First-principles data

Q: What does DFT-HSE06 give for a Sr-on-Hf substitution adjacent to a C-on-O substitution (Sr_Hf–C_O) in baddeleyite-type HfO2 (remark: C_O–Sr_Hf(+4) may not be converged)?
A: The metastable (4+/3+) defect level above the top of the valence band is 2.90 eV and the metastable (4+/3+) defect level below the bottom of the conduction band is 2.79 eV.